First-principles data

PBE run on TaPbS2 (P63/mmc), O substituting for S, 25% O finished: mean density of states in a window of roughly ±0.4 eV centred on EF = 0.326 states/eV per atom
PBEsol run on tetragonal Al4Sr (I4/mmm) finished: mean density of states in a window of roughly ±0.4 eV centred on EF = 0.295 states/eV per atom
PBE run on trigonal ZrHf2C3 (P-3m1), neutral carbon interstitial (C(i)), 24 atoms/cell finished: mean density of states in a window of roughly ±0.4 eV centred on EF = 0.172 states/eV per atom
GFN1-xTB (tight binding) run on hexagonal NbS2 (niobium disulfide) (P63/mmc) finished: mean density of states in a window of roughly ±0.4 eV centred on EF = 0.989 states/eV per atom
LAK run on trigonal MoSi4C5 (P3m1) (remark: doubtful: the average over energy may be far from the value at the Fermi level itself, and can even change the other way) finished: mean density of states in a window of roughly ±0.4 eV centred on EF = 0.206 states/eV per atom
rev-vdW-DF2 run on Mo4S2Se3Te3 (Pm) finished: mean density of states in a window of roughly ±0.4 eV centred on EF = 0.366 states/eV per atom
PBE run on trigonal Sn2SiGe3 (P3m1), substitutional gallium impurity at the tin site (Ga(Sn)) (site 2 of 2), 1 in every 8 substituted finished: mean density of states in a window of roughly ±0.4 eV centred on EF = 0.137 states/eV per atom
PBE+D3(BJ) run on rhombohedral BAlSb2 (R3m) finished: mean density of states in a window of roughly ±0.4 eV centred on EF = 0.077 states/eV per atom
PBE run on rock-salt ScN (Fm-3m) finished: mean density of states in a window of roughly ±0.4 eV centred on EF = 0.036 states/eV per atom
PBEsol run on orthorhombic iron tetraboride finished: mean density of states in a window of roughly ±0.4 eV centred on EF = 0.357 states/eV per atom
PBE run on monoclinic ordered Ga0.25Al0.75 (C2/m), substitutional boron impurity at the gallium site (B(Ga)), 1 in every 9 substituted finished: mean density of states in a window of roughly ±0.4 eV centred on EF = 0.385 states/eV per atom
PBE run on rhombohedral SnMgSb2 (R3m), substitutional copper impurity at the magnesium site (Cu(Mg)), Cu doping level: 25% finished: mean density of states in a window of roughly ±0.4 eV centred on EF = 0.281 states/eV per atom
PBE run on orthorhombic Ni2Pt4Si3 (Amm2) finished: mean density of states in a window of roughly ±0.4 eV centred on EF = 0.240 states/eV per atom
PBEsol run on beta1-AlCu3, neutral copper vacancy (V(Cu)) (next to 4 Al and 4 Cu), 32 atoms/cell finished: mean density of states in a window of roughly ±0.4 eV centred on EF = 0.289 states/eV per atom
PBE+D3(BJ) run on monoclinic Pt3TaS2Se6 (Pm), neutral sulfur vacancy (V(S)) (next to 3 Pt), 36 atoms/cell finished: mean density of states in a window of roughly ±0.4 eV centred on EF = 0.327 states/eV per atom
LDA run on rhombohedral CuCo3WTa (R3m) finished: mean density of states in a window of roughly ±0.4 eV centred on EF = 1.319 states/eV per atom
PBE+rVV10L run on WC-type niobium nitride, neutral nitrogen vacancy (V(N)), 36 atoms/cell (remark: doubtful) finished: mean density of states in a window of roughly ±0.4 eV centred on EF = 0.227 states/eV per atom
PBEsol run on tetragonal Co2FeMnLa4Si4 (I-42m) finished: mean density of states in a window of roughly ±0.4 eV centred on EF = 0.744 states/eV per atom, mixing enthalpy with respect to P-4m2 La2MnCoSi2 and P-4m2 La2FeCoSi2 = -1.323 meV per atom
LDA run on kotulskite (palladium monotelluride) (P63/mmc), substitutional gold impurity at the palladium site (Au(Pd)), 1 in every 16 substituted finished: mean density of states in a window of roughly ±0.4 eV centred on EF = 0.517 states/eV per atom
PBE+D3(BJ) run on TaZrSe4 (C2/c), Al substituting for Zr, 25% Al finished: mean density of states in a window of roughly ±0.4 eV centred on EF = 0.370 states/eV per atom
vdW-DF-cx run on fluorite-type Ga2Pt (remark: doubtful) finished: mean density of states in a window of roughly ±0.4 eV centred on EF = 0.439 states/eV per atom
LDA run on Hf2ZrSe4Te2 (P3m1), P substituting for Se (site 4 of 4), 1 in 16 finished: mean density of states in a window of roughly ±0.4 eV centred on EF = 0.224 states/eV per atom
PBEsol run on trigonal Zr2Hf2CN3 (P-3m1) finished: mean density of states in a window of roughly ±0.4 eV centred on EF = 0.262 states/eV per atom
LDA run on trigonal InCuSSe (P3m1), substitutional zirconium impurity at the indium site (Zr(In)), 1 in every 9 substituted finished: mean density of states in a window of roughly ±0.4 eV centred on EF = 0.284 states/eV per atom